{"formula": "gas-phase dissociative electron attachment e⁻ + SeH(OiPr) → SeH + OiPr⁻", "xc": "r2SCAN-D4//ωB97X-D3(BJ)", "remark": "not checked against measurements", "0 K thermochemical limit for the reaction [eV]": 0.38}
{"formula": "gas-phase dissociative ionization e⁻ + TiMeCl → TiCl⁺ + CH3 + 2 e⁻", "xc": "B2GP-PLYP-D3(BJ)//ωB97X-D3(BJ)", "remark": "not checked against measurements", "0 K thermochemical limit for the reaction [eV]": 9.66}
{"formula": "electron-induced loss of a singly charged fluorine cation from gas-phase SiF2(OSiH3) leaving neutral SiF(OSiH3) and 2 free electrons", "xc": "ωB97M-V//ωB97X-D3(BJ)", "remark": "not checked against measurements", "0 K thermochemical limit for the reaction [eV]": 21.78}
{"formula": "gas-phase DEA channel FeF2(CO)4 + e⁻ → FeF2(CO)3⁻ + CO", "xc": "r2SCAN-D4//ωB97X-D3(BJ)", "remark": "not checked against measurements; a ground state's spin is unsure", "0 K thermochemical limit for the reaction [eV]": -2.02}
{"formula": "dissociative electron attachment to gas-phase GeH2Br yielding GeH2⁻ + Br", "xc": "r2SCAN-D4//ωB97X-D3(BJ)", "remark": "not checked against measurements", "0 K thermochemical limit for the reaction [eV]": 1.44}
{"formula": "the gas-phase dissociative ionization e⁻ + Cu(OH)(Me-amd) → Cu(OH) + Me-amd⁺ (rearranged) + 2 e⁻", "case": "Me-amd: N,N'-dimethylacetamidinato", "xc": "ωB97M-V//ωB97X-D3(BJ)", "remark": "not checked against measurements", "0 K thermochemical limit for the reaction [eV]": 10.84}
{"formula": "the gas-phase ion-pair formation e⁻ + TaCl4(O2CH) → TaCl4⁺ + O2CH⁻ + e⁻", "xc": "r2SCAN-D4//ωB97X-D3(BJ)", "remark": "not checked against measurements", "0 K thermochemical limit for the reaction [eV]": 7.90}
{"formula": "gas-phase dissociative electron attachment e⁻ + nPr → C2H5 + CH2⁻", "case": "parent molecule: propyl radical", "xc": "r2SCAN-D4//ωB97X-D3(BJ)", "remark": "not checked against measurements", "0 K thermochemical limit for the reaction [eV]": 3.40}
{"formula": "gas-phase dissociative ionization e⁻ + ZrCl4(thf) → ZrCl4 + THF⁺ + 2 e⁻", "case": "thf: tetrahydrofuran", "xc": "B2GP-PLYP-D3(BJ)//ωB97X-D3(BJ)", "remark": "not checked against measurements", "0 K thermochemical limit for the reaction [eV]": 10.36}
{"formula": "gas-phase dissociative ionization e⁻ + NiCp(OH) → Ni(OH)⁺ + Cp + 2 e⁻", "xc": "PBE0-D3(BJ)//ωB97X-D3(BJ)", "remark": "not checked against measurements", "0 K thermochemical limit for the reaction [eV]": 11.79}
{"formula": "ZnCl(OH2) + Cl⁻ channel of DEA to gaseous ZnCl2(OH2)", "xc": "B2GP-PLYP-D3(BJ)//ωB97X-D3(BJ)", "remark": "not checked against measurements", "0 K thermochemical limit for the reaction [eV]": 1.00}
{"formula": "gas-phase dissociative electron attachment e⁻ + SnH2(OMe) → SnH(OMe) + H⁻", "xc": "PBE0-D3(BJ)//ωB97X-D3(BJ)", "remark": "not checked against measurements", "0 K thermochemical limit for the reaction [eV]": 0.90}
{"formula": "dissociative ionization of gas-phase CrOBr by electron impact to give CrBr⁺ + O + 2e⁻", "xc": "ωB97M-V//ωB97X-D3(BJ)", "remark": "not checked against measurements; unsure, as CCSD(T) disagrees", "0 K thermochemical limit for the reaction [eV]": 12.74}
{"formula": "reaction SiCl2(C2H4)(g) + e⁻ → SiCl2⁻(g) + C2H4⁺(g) + e⁻", "xc": "B2GP-PLYP-D3(BJ)//ωB97X-D3(BJ)", "remark": "not checked against measurements", "0 K thermochemical limit for the reaction [eV]": 10.05}
{"formula": "electron-induced fragmentation of gas-phase LiCl into Cl⁺, a neutral lithium atom and 2 outgoing electrons", "xc": "ωB97M-V//ωB97X-D3(BJ)", "remark": "not checked against measurements", "0 K thermochemical limit for the reaction [eV]": 17.82}
{"formula": "gas-phase dissociative electron attachment e⁻ + SeCl(NHMe) → SeCl + NHMe⁻", "xc": "PBE0-D3(BJ)//ωB97X-D3(BJ)", "remark": "not checked against measurements", "0 K thermochemical limit for the reaction [eV]": 2.18}